{"formula": "clean (110) surface of Mo", "case": "reaction aniline → NHPh* + H* (dissociative adsorption), 1.12 nm² cell", "xc": "r2SCAN+rVV10", "Bader charge of the reacting Mo atom at the transition state [e]": 0.26, "Bader charge of the reacting N atom at the transition state [e]": -1.16, "Bader charge of the reacting H atom at the transition state [e]": -0.01}